| Compound | Space group | Theory | Result |
|---|---|---|---|
| MnSrAs2 | No. 129 | r2SCAN | distance between the nearest manganese and arsenic atoms 2.54 Å; As–As nearest-neighbor distance 2.87 Å; distance between the nearest strontium and arsenic atoms 3.20 Å |
| Hg2K3 | No. 71 | r2SCAN | mercury 5d density of states at the Fermi energy per eV per mercury atom 0.004 |
| PtCeBr6 | No. 12 | r2SCAN+rVV10 | occupation n_5d per Ce atom 2.0; occupation n_4f per Ce atom 1.0; occupied Ce 4f band center relative to the valence band maximum -1.33 eV; occupation n_5d per Pt atom 8.7; occupied Pt 5d band center relative to the valence band maximum -2.22 eV; occupation n_4p per Br atom 5.2 |
| In2Pd2Mg7 | No. 71 | r2SCAN | DOS at EF 0.28 per eV per atom |
| Al16Ir9La2 | No. 71 | r2SCAN | reflectivity at 450 nm 44 %; reflectivity at 550 nm 46 %; reflectivity at 633 nm 49 %; reflectivity at 650 nm 49 % |
| LaY2Cu6 | P6/mmm | r2SCAN | DOS at EF 0.68 per eV per atom |
| NaMnP2O7 | P21 | r2SCAN+U | Curie temp. 24 K; mean-field ordering temperature 33 K; Weiss temperature 33 K; spin wave (SW) bandwidth WSW 7.5 meV; spin-wave exchange stiffness D 19 meV Å²; exchange constant A 0.23 pJ/m |
| Mn5SiB2 | No. 140 | r2SCAN | DOS at EF 0.52 per eV per atom |